Compound & Symmetry & Case & Method & Total chlorine spin population [electrons] & Total niobium spin population [electrons] & Total oxygen spin population [electrons] & Total zirconium spin population [electrons] \\
\hline
monoclinic ZrO2 & P21/c & Cl on O's site next to Nb on Zr's site, charge 0, spin 1, on the O site with 3 Zr at a mean 2.09 Å, about C1 symmetry & r2SCAN on HSE06 geometries & 0.05 & 1.37 & 0.40 & 0.17 \\